[r2SCAN+D3(BJ)] BeS₂SeTeZn₃ (Pmm2) (remark: doubtful): harmonic mean of the directional hole effective masses = 0.466 mₑ
[MS0] Ag₂Cl₃Na (I4/mmm): harmonic mean of the directional hole effective masses = 0.773 mₑ
[optB88-vdW] AuLaS₃ (P2₁/m): harmonic mean of the directional hole effective masses = 1.136 mₑ
[DFT-LDA] Hg₂S₃SeTe₂ (Cm): harmonic mean of the directional hole effective masses = 0.652 mₑ
[DFT-LDA] AgLiZnTe2 (P3m1) (remark: doubtful: the gap is so narrow that the bands may be inverted): harmonic mean of the directional hole effective masses = 0.299 mₑ
[DFT-LDA] MgS₅SeZn₅ (Cm): harmonic mean of the directional hole effective masses = 0.364 mₑ
[AM05] calcium tellurate (CaTeO₄) (P2/c): harmonic mean of the directional hole effective masses = 2.951 mₑ
[r2SCAN+rVV10] half-Heusler TaFeSb (F-43m): harmonic mean of the directional hole effective masses = 0.915 mₑ
[r2SCAN+rVV10] CCuF₃O₃S (R3̄): harmonic mean of the directional hole effective masses = 5.439 mₑ
[optPBE-vdW] Cl₄Cs₂KRb (P2/m) (remark: doubtful): harmonic mean of the directional hole effective masses = 2.030 mₑ
[r²SCAN] AlGa₂InSb₄ (Pmm2): harmonic mean of the directional hole effective masses = 0.092 mₑ
[r2SCAN+D3(BJ)] Al3As2Sb (P3m1): harmonic mean of the directional hole effective masses = 0.256 mₑ
[r²SCAN] LiMgN₃O₆ (R3m) (remark: doubtful): harmonic mean of the directional hole effective masses = 2.571 mₑ
[GGA-PBEsol] Cd₂InLiSeTe₃ (Cm): harmonic mean of the directional hole effective masses = 0.251 mₑ, Hill-averaged shear modulus G_H = 12.73 GPa, Young's modulus E in the Hill approximation = 33.98 GPa, highest zone-center phonon frequency of the computed cell = 344.7 cm⁻¹, LiCd₂InTe₄–LiCd₂InSe₄ mixing energy (I4̄2m endmembers as reference) = 4.738 meV/atom, ν (Hill average) = 0.334
[r²SCAN] CsRb2KH4 (Cmmm): harmonic mean of the directional hole effective masses = 0.963 mₑ, highest zone-center phonon frequency of the computed cell = 747.1 cm⁻¹, Rb₃KH₄–Cs₃KH₄ mixing energy (Cmmm endmembers as reference) = 0.501 meV/atom
[GLLB-SC] F₇HMgSrZn₂ (Amm2) (remark: doubtful): harmonic mean of the directional hole effective masses = 1.934 mₑ
[GGA-PBEsol] KMgN₃O₆ (R3) (remark: doubtful): harmonic mean of the directional hole effective masses = 4.257 mₑ
[v2-sregTM] Ba2CdS3 (Immm) (remark: doubtful): harmonic mean of the directional hole effective masses = 0.823 mₑ
[GGA-PBEsol] F₆FeIn (P1̄) (remark: doubtful): harmonic mean of the directional hole effective masses = 1.919 mₑ
[r2SCAN+rVV10] ZnSeO4 (I41/a): harmonic mean of the directional hole effective masses = 2.478 mₑ
[TM] HfGeO4 (C2/m): harmonic mean of the directional hole effective masses = 2.316 mₑ
[GGA-PBEsol] AgZn2I5 (P1) (remark: doubtful: it relaxed to a cell whose proportions differ from the given one's by over 8%): harmonic mean of the directional hole effective masses = 2.035 mₑ, Hill-averaged shear modulus G_H = 5.80 GPa, Young's modulus E in the Hill approximation = 13.96 GPa, highest zone-center phonon frequency of the computed cell = 208.6 cm⁻¹, ν (Hill average) = 0.202, v_L (polycrystal) = 1.770 km s⁻¹
[r²SCAN] Cd₄S₂SeTe (I4̄2m): harmonic mean of the directional hole effective masses = 0.276 mₑ
[r2SCAN+D3(BJ)] C₄CuN₃ (Ima2) (remark: doubtful: it relaxed to a cell whose proportions differ from the given one's by over 8%): harmonic mean of the directional hole effective masses = 1.434 mₑ